Computed values

At the r2SCAN level, Pr5Si3O9N3 (P6_3/m) (remark: 4f moments left out) shows a magnetic moment of 0.0 μ_B/atom.
At the PBEsol+DMFT at 600 K with a fixed double counting, paramagnetic level, antiperovskite Co3PdN (double counting: fixed, kelvin: 600) shows a PM-state E_gap (DMFT) of 0.0 eV, a DMFT mass enhancement of 2.8, a DMFT Sommerfeld coefficient per mole of formula units of 110.2 mJ/(mol K²), a max. long-lived local moment mz (DMFT, PM phase) of 1.0 μB and a largest single-axis instantaneous local moment from dynamical mean-field theory of 1.69 μB.
According to HSE06, Cs2CdO2 (I4/mmm) has a theoretical smallest direct gap of 3.11 eV.
According to HSE06, CsCrWCl6 (Cm) has a V/N of 33 A^3/atom.
According to r2SCAN, BaRuOsO6 (P312) has a max. atomic moment of 1.28 μB and a saturation magnetic polarisation Js of 0.00 T.
According to r2SCAN, K3P7 (R3m) has a theoretical VBM–CBM gap of 2.5 eV.
According to r2SCAN+rVV10, HgCdS2 (I-42d) has a shear modulus of 15 GPa and an E of 41 GPa.
At the G₀W₀@r2SCAN level, YH2Br (P2_1/m) shows a theoretical minimum direct gap minus fundamental gap from G0W0, excluding exciton binding of 0.11 eV.
At the r2SCAN level, LiGd2Al (Fm-3m) shows a mass per unit volume of 5.76 g/cm^3, an E_hull (compound itself excluded from the hull) of 35 meV per atom, a cohesive energy Ec of 3.53 eV atom⁻¹ and a DOS(EF) of 0.66 per eV per atom.
According to r2SCAN+U, CsFe2Sb2O7 (P1) has a mass per unit volume of 4.73 g/cm^3 and an E_hull (compound itself excluded from the hull) of 92 meV per atom.
At the r2SCAN+rVV10 level, NaScSe2 (R-3m) shows a V/N of 23 A^3/atom.
At the r2SCAN+U level, CsCrCl3 (I4/mcm) shows a mass per unit volume of 3.60 g/cm^3 and an E_hull (compound itself excluded from the hull) of 16 meV per atom.